compound; system; functional; remark; initial-state O 1s binding-energy shift (relative to its element's mean in the defect-free film) [eV]; initial-state O 1s binding-energy shift (relative to the same atom without the defect) [eV]
amorphous In-Ga-Zn oxide (In:Ga:Zn = 4:1:1); "O atom (bonded to 2 In and 2 Zn; 2.21 Å from the defect) at interstitial H (charge -1; as a hydroxyl; nearest metals Zn at 2.3 Å, In at 2.6 Å, In at 2.6 Å, Zn at 2.9 Å and In at 3.0 Å)"; r2SCAN; "not checked against measurements; a learned potential made the glass; it may ionize in a larger cell; metals trap two of the electrons, and in HSE06 such forms are almost never as stable as charge +1; without the cell's charged background, about 0.2 eV higher per unit of positive charge; with the core hole its sign may differ"; -0.01; 0.03
amorphous In-Ga oxide (In:Ga = 1:5); "O atom (bonded to 1 In and 2 Ga; 3.67 Å from the defect) at an O vacancy holding one H (charge +1; as H on metal; the missing O was bonded to 3 Ga; nearest metals Ga at 2.0 Å, Ga at 2.1 Å, Ga at 2.2 Å, In at 3.5 Å and In at 3.7 Å)"; r2SCAN; "not checked against measurements; a learned potential made the glass; without the cell's charged background, about 0.2 eV higher per unit of positive charge; with the core hole its sign may differ"; -0.07; -0.02
amorphous indium-gallium oxide (1:2 In:Ga); "O atom (bonded to 1 In and 2 Ga; 3.15 Å from the defect) at interstitial H (charge -1; as a hydroxyl; nearest metals Ga at 2.4 Å, In at 2.7 Å, Ga at 2.8 Å, Ga at 3.1 Å and Ga at 3.2 Å)"; r2SCAN; "not checked against measurements; a learned potential made the glass; metals trap two of the electrons, and in HSE06 such forms are almost never as stable as charge +1; includes a lasting rearrangement of the glass; without the cell's charged background, about 0.2 eV higher per unit of positive charge; with the core hole its sign may differ"; -0.06; 0.16
amorphous Ga2O3; "O atom (bonded to 3 Ga; 3.05 Å from the defect) at an O vacancy holding two H (charge +2; as one H on metal and a hydroxyl; the missing O was bonded to 3 Ga; nearest metals Ga at 1.8 Å, Ga at 1.9 Å, Ga at 2.3 Å, Ga at 3.0 Å and Ga at 3.7 Å)"; r2SCAN; "not checked against measurements; a learned potential made the glass; without the cell's charged background, about 0.2 eV higher per unit of positive charge; with the core hole its sign may differ"; 0.88; 0.27
amorphous gallium-zinc oxide (5:1 Ga:Zn); "O atom (bonded to 3 Ga; 3.92 Å from the defect) at interstitial H (charge +1; as a hydroxyl; nearest metals Ga at 2.3 Å, Ga at 2.3 Å, Ga at 2.5 Å, Ga at 3.3 Å and Ga at 3.3 Å)"; r2SCAN; "not checked against measurements; a learned potential made the glass; without the cell's charged background, about 0.2 eV higher per unit of positive charge; with the core hole its sign may differ"; 0.25; 0.13
amorphous gallium-zinc oxide (2:1 Ga:Zn); "O atom (bonded to 2 Ga and 1 Zn; 2.71 Å from the defect) at an O vacancy holding one H (charge -1; as H on metal; the missing O was bonded to 2 Ga and 1 Zn; nearest metals Ga at 1.8 Å, Ga at 1.9 Å, Ga at 3.1 Å, Ga at 3.1 Å and Zn at 3.3 Å)"; r2SCAN; "not checked against measurements; a learned potential made the glass; metals trap two of the electrons; without the cell's charged background, about 0.2 eV higher per unit of positive charge; with the core hole its sign may differ"; 0.06; 0.09